Simulation summary

compound & space group & method & formation enthalpy [eV atom⁻¹] & measured \\
\hline
ZnSnSb$_2$ & I$\bar{4}$2d & HSE & -0.1 & - \\
1T-NiTe2 & P-3m1 & GGA-PBEsol & -0.3 & formation enthalpy -21 kcal/mol (298 K) \\
Ba$_2$NF & I4$_1$/amd & r²SCAN & -1.9 & - \\
BaSrNI & R$\bar{3}$m & r2SCAN+rVV10 & -1.3 & - \\